Computed values

1. KN3 (space group R-3m), +4.5% shear strain between [1-100] and [11-20]: DD-RSH-CAM theoretical VBM–CBM gap 8.02 eV
2. CaC2-II (space group C2/c): DD-RSH-CAM theoretical VBM–CBM gap 4.32 eV
3. orthorhombic InGaAlN3 (space group #25): PBEsol+D3(BJ) theoretical VBM–CBM gap 1.15 eV
4. tetragonal ZrRu2Si2 (space group #139): PBEsol+DMFT theoretical VBM–CBM gap 0.00 eV
5. CaC2-type SrC2, biaxially strained by +1% in the (100) plane: DFT (LDA) theoretical VBM–CBM gap 1.31 eV
6. cubic Ir2SnPb3 (space group #224): LDA (VWN) theoretical VBM–CBM gap 0.00 eV
7. cubic AlVO4 (space group #216), under 6 GPa: DFT-HSE06 theoretical VBM–CBM gap 5.23 eV
8. cubic Cd4Se3O (space group #215): vdW-DF-cx theoretical VBM–CBM gap 0.00 eV